| crystal | system | functional | remark | binding energy (positive if bound) relative to 2 separate atoms of interstitial H 3.9 Å into the amorphous SiO2 (Fermi level at mid-gap of GaN) [eV] |
|---|---|---|---|---|
| an O vacancy with added 2 H near the interface of SiO2 on the polar faces of GaN | 1.4 Å into the amorphous SiO2 from interface 2, the N face, (000-1), of GaN against SiO2 | HSE06 | one site in one model; includes a wider rearrangement of the stack; not checked against measurements | -2.70 |